First-principles data

HfSiO4 (I41/amd), Mn on Hf's site, net spin 4 μB at charge -1 and 5 μB at charge -2 / HISS (remark: such values missed their lab check) / Franck–Condon energy E<sub>FC</sub> in final charge state -1, from the ground-state geometry of initial charge state -2: 1.35 eV / S<sub>HR</sub> in charge state -1, from the geometry of charge state -2: 33 / effective phonon energy ħΩ in charge state -1, along the -1/-2 configuration coordinate: 35 meV / Franck–Condon energy E<sub>FC</sub> in final charge state -2, from the ground-state geometry of initial charge state -1: 1.55 eV / S<sub>HR</sub> in charge state -2, from the geometry of charge state -1: 41 / effective phonon energy ħΩ in charge state -2, along the -1/-2 configuration coordinate: 33 meV
α-Al<sub>2</sub>O<sub>3</sub>, mercury atom occupying an aluminum lattice site, total spin moment of 0 μB in the -1 charge state and 1 μB in the -2 charge state / DFT-r2SCAN (remark: from an extrapolated curve; such values missed their lab check) / Franck–Condon energy E<sub>FC</sub> in final charge state -2, from the ground-state geometry of initial charge state -1: 1.22 eV / S<sub>HR</sub> in charge state -2, from the geometry of charge state -1: 24
wurtzite GaN (P63mc), Mg on Ga's site next to a vacancy of N, net spin 1 μB at charge +1 and 0 μB at charge 0 / DFT-HSE06 (remark: one charge is never the lowest (negative U); such values missed their lab check) / Franck–Condon energy E<sub>FC</sub> in final charge state +1, from the ground-state geometry of initial charge state 0: 0.84 eV / S<sub>HR</sub> in charge state +1, from the geometry of charge state 0: 35 / effective phonon energy ħΩ in charge state +1, along the +1/0 configuration coordinate: 21 meV / Franck–Condon energy E<sub>FC</sub> in final charge state 0, from the ground-state geometry of initial charge state +1: 0.96 eV / S<sub>HR</sub> in charge state 0, from the geometry of charge state +1: 35 / effective phonon energy ħΩ in charge state 0, along the +1/0 configuration coordinate: 25 meV
InGaZnO<sub>4</sub> (No. 10), gallium monovacancy paired with an aluminum atom occupying a gallium lattice site, cation-ordered cell, M = 1 μB at charge -2, M = 0 μB at charge -3, metastable structure in charge state -3 / DFT-r2SCAN (remark: such values missed their lab check) / Franck–Condon energy E<sub>FC</sub> in final charge state -2, from the ground-state geometry of initial charge state -3: 0.37 eV / S<sub>HR</sub> in charge state -2, from the geometry of charge state -3: 11 / effective phonon energy ħΩ in charge state -2, along the -2/-3 configuration coordinate: 15 meV / Franck–Condon energy E<sub>FC</sub> in final charge state -3, from the ground-state geometry of initial charge state -2: 0.88 eV / S<sub>HR</sub> in charge state -3, from the geometry of charge state -2: 33 / effective phonon energy ħΩ in charge state -3, along the -2/-3 configuration coordinate: 21 meV
4H-SiC (No. 186), carbon monovacancy paired with a scandium atom occupying a silicon lattice site, hexagonal C site plus cubic (k) Si site, M(q = 0) = 1 μ_B, M(q = -1) = 0 μ_B / DD-r²SCAN (remark: the spin is unsure; a lower electronic state was found; such values missed their lab check) / Franck–Condon energy E<sub>FC</sub> in final charge state 0, from the ground-state geometry of initial charge state -1: 0.44 eV / S<sub>HR</sub> in charge state 0, from the geometry of charge state -1: 8.5 / effective phonon energy ħΩ in charge state 0, along the 0/-1 configuration coordinate: 46 meV / Franck–Condon energy E<sub>FC</sub> in final charge state -1, from the ground-state geometry of initial charge state 0: 0.42 eV / S<sub>HR</sub> in charge state -1, from the geometry of charge state 0: 7.8 / effective phonon energy ħΩ in charge state -1, along the 0/-1 configuration coordinate: 47 meV
Si-I, substitutional antimony paired with substitutional arsenic, total spin moment of 0 μB in the +2 charge state and 1 μB in the +1 charge state / DFT-r2SCAN (remark: the pair isn't bound at some charges; such values missed their lab check) / Franck–Condon energy E<sub>FC</sub> in final charge state +2, from the ground-state geometry of initial charge state +1: 0.04 eV / S<sub>HR</sub> in charge state +2, from the geometry of charge state +1: 1.8 / effective phonon energy ħΩ in charge state +2, along the +2/+1 configuration coordinate: 23 meV / Franck–Condon energy E<sub>FC</sub> in final charge state +1, from the ground-state geometry of initial charge state +2: 0.03 eV / S<sub>HR</sub> in charge state +1, from the geometry of charge state +2: 1.6 / effective phonon energy ħΩ in charge state +1, along the +2/+1 configuration coordinate: 17 meV
polar orthorhombic HfO<sub>2</sub> (No. 29), carbon atom occupying an oxygen lattice site, at the O site with 4 Hf neighbors (average distance 2.18 Å), spin moment 0 μB in the +2 charge state and 1 μB in the +1 charge state, with the +2 charge state in a metastable structure / HISS (remark: such values missed their lab check) / Franck–Condon energy E<sub>FC</sub> in final charge state +2, from the ground-state geometry of initial charge state +1: 1.51 eV / S<sub>HR</sub> in charge state +2, from the geometry of charge state +1: 47 / effective phonon energy ħΩ in charge state +2, along the +2/+1 configuration coordinate: 28 meV / Franck–Condon energy E<sub>FC</sub> in final charge state +1, from the ground-state geometry of initial charge state +2: 1.56 eV / S<sub>HR</sub> in charge state +1, from the geometry of charge state +2: 46 / effective phonon energy ħΩ in charge state +1, along the +2/+1 configuration coordinate: 30 meV
α-quartz SiO<sub>2</sub> (No. 154), oxygen monovacancy paired with a carbon atom occupying a silicon lattice site, total spin moment of 1 μB in the -1 charge state and 0 μB in the -2 charge state / DD-r²SCAN (remark: it has rearranged away from the named sites; such values missed their lab check) / Franck–Condon energy E<sub>FC</sub> in final charge state -1, from the ground-state geometry of initial charge state -2: 1.42 eV / S<sub>HR</sub> in charge state -1, from the geometry of charge state -2: 43 / effective phonon energy ħΩ in charge state -1, along the -1/-2 configuration coordinate: 27 meV / Franck–Condon energy E<sub>FC</sub> in final charge state -2, from the ground-state geometry of initial charge state -1: 1.36 eV / S<sub>HR</sub> in charge state -2, from the geometry of charge state -1: 38 / effective phonon energy ħΩ in charge state -2, along the -1/-2 configuration coordinate: 29 meV
bixbyite Y<sub>2</sub>O<sub>3</sub>, germanium atom occupying an yttrium lattice site, at the Y site with 6 O neighbors (average distance 2.28 Å), spin moment 0 μB in the -1 charge state and 1 μB in the -2 charge state, with the -1 charge state in a metastable structure / HISS (remark: from an extrapolated curve; such values missed their lab check) / Franck–Condon energy E<sub>FC</sub> in final charge state -2, from the ground-state geometry of initial charge state -1: 1.74 eV
anatase TiO<sub>2</sub> (No. 141), cobalt atom occupying a titanium lattice site, total spin moment of 4 μB in the -1 charge state and 3 μB in the -2 charge state / HISS (remark: such values missed their lab check) / Franck–Condon energy E<sub>FC</sub> in final charge state -1, from the ground-state geometry of initial charge state -2: 1.02 eV / S<sub>HR</sub> in charge state -1, from the geometry of charge state -2: 15 / effective phonon energy ħΩ in charge state -1, along the -1/-2 configuration coordinate: 59 meV / Franck–Condon energy E<sub>FC</sub> in final charge state -2, from the ground-state geometry of initial charge state -1: 0.98 eV / S<sub>HR</sub> in charge state -2, from the geometry of charge state -1: 16 / effective phonon energy ħΩ in charge state -2, along the -1/-2 configuration coordinate: 53 meV
β-Ga<sub>2</sub>O<sub>3</sub> (No. 12), hydrogen interstitial paired with a carbon atom occupying an oxygen lattice site, at the O site with 3 Ga neighbors (average distance 1.91 Å), spin moment 0 μB in the +3 charge state and 1 μB in the +2 charge state, with the +3 charge state in a metastable structure / DFT-HSE06 (remark: it has rearranged away from the named sites; one charge is never the lowest (negative U); such values missed their lab check) / Franck–Condon energy E<sub>FC</sub> in final charge state +3, from the ground-state geometry of initial charge state +2: 1.65 eV / S<sub>HR</sub> in charge state +3, from the geometry of charge state +2: 47 / effective phonon energy ħΩ in charge state +3, along the +3/+2 configuration coordinate: 31 meV / Franck–Condon energy E<sub>FC</sub> in final charge state +2, from the ground-state geometry of initial charge state +3: 1.56 eV / S<sub>HR</sub> in charge state +2, from the geometry of charge state +3: 45 / effective phonon energy ħΩ in charge state +2, along the +3/+2 configuration coordinate: 31 meV
tetragonal SrTiO<sub>3</sub> (No. 140), rhodium atom occupying a titanium lattice site, total spin moment of 1 μB in the 0 charge state and 0 μB in the -1 charge state / HISS (remark: depends on the cell's size; may include a distortion of the host itself; such values missed their lab check) / Franck–Condon energy E<sub>FC</sub> in final charge state 0, from the ground-state geometry of initial charge state -1: 0.93 eV / S<sub>HR</sub> in charge state 0, from the geometry of charge state -1: 22 / effective phonon energy ħΩ in charge state 0, along the 0/-1 configuration coordinate: 33 meV / Franck–Condon energy E<sub>FC</sub> in final charge state -1, from the ground-state geometry of initial charge state 0: 0.95 eV / S<sub>HR</sub> in charge state -1, from the geometry of charge state 0: 21 / effective phonon energy ħΩ in charge state -1, along the 0/-1 configuration coordinate: 36 meV
ordered Hf<sub>0.5</sub>Zr<sub>0.5</sub>O<sub>2</sub> (No. 7), oxygen monovacancy paired with an yttrium atom occupying a zirconium lattice site, 1Hf+2Zr-coordinated O site (mean 2.11 Å), net spin polarization 1 μB in the +2 charge state and 0 μB in the +1 charge state / DD-r²SCAN (remark: from an extrapolated curve; such values missed their lab check) / Franck–Condon energy E<sub>FC</sub> in final charge state +2, from the ground-state geometry of initial charge state +1: 1.15 eV / S<sub>HR</sub> in charge state +2, from the geometry of charge state +1: 34
alpha-quartz GeO<sub>2</sub>, nitrogen atom occupying an oxygen lattice site, total spin moment of 2 μB in the +1 charge state and 1 μB in the 0 charge state / HISS (remark: the same atoms are lower as another defect; such values missed their lab check) / Franck–Condon energy E<sub>FC</sub> in final charge state +1, from the ground-state geometry of initial charge state 0: 1.57 eV / S<sub>HR</sub> in charge state +1, from the geometry of charge state 0: 54 / effective phonon energy ħΩ in charge state +1, along the +1/0 configuration coordinate: 25 meV / Franck–Condon energy E<sub>FC</sub> in final charge state 0, from the ground-state geometry of initial charge state +1: 1.82 eV / S<sub>HR</sub> in charge state 0, from the geometry of charge state +1: 57 / effective phonon energy ħΩ in charge state 0, along the +1/0 configuration coordinate: 28 meV
β-Si3N4 (P63/m), Al on Si's site next to O on N's site, on the N site with 3 Si neighbours at a mean 1.73 Å, net spin 0 μB at charge 0 and 1 μB at charge -1 / HISS (remark: one charge is never the lowest (negative U); from an extrapolated curve; such values missed their lab check) / Franck–Condon energy E<sub>FC</sub> in final charge state -1, from the ground-state geometry of initial charge state 0: 2.41 eV
diamond-cubic Ge (Fd-3m), In on Ge's site next to In on Ge's site, net spin 0 μB at charge 0 and 1 μB at charge -1 / DFT-HSE06 (remark: the pair isn't bound at some charges; such values missed their lab check) / Franck–Condon energy E<sub>FC</sub> in final charge state 0, from the ground-state geometry of initial charge state -1: 0.12 eV / S<sub>HR</sub> in charge state 0, from the geometry of charge state -1: 9.2 / effective phonon energy ħΩ in charge state 0, along the 0/-1 configuration coordinate: 13 meV / Franck–Condon energy E<sub>FC</sub> in final charge state -1, from the ground-state geometry of initial charge state 0: 0.16 eV / S<sub>HR</sub> in charge state -1, from the geometry of charge state 0: 9.6 / effective phonon energy ħΩ in charge state -1, along the 0/-1 configuration coordinate: 17 meV
zircon-type ZrSiO<sub>4</sub>, nitrogen atom occupying an oxygen lattice site, total spin moment of 1 μB in the +2 charge state and 0 μB in the +1 charge state, with a metastable structure in the +1 charge state / DFT-HSE06 (remark: one charge is never the lowest (negative U); the same atoms are lower as another defect; such values missed their lab check) / Franck–Condon energy E<sub>FC</sub> in final charge state +2, from the ground-state geometry of initial charge state +1: 1.23 eV / S<sub>HR</sub> in charge state +2, from the geometry of charge state +1: 22 / effective phonon energy ħΩ in charge state +2, along the +2/+1 configuration coordinate: 49 meV / Franck–Condon energy E<sub>FC</sub> in final charge state +1, from the ground-state geometry of initial charge state +2: 1.29 eV / S<sub>HR</sub> in charge state +1, from the geometry of charge state +2: 23 / effective phonon energy ħΩ in charge state +1, along the +2/+1 configuration coordinate: 51 meV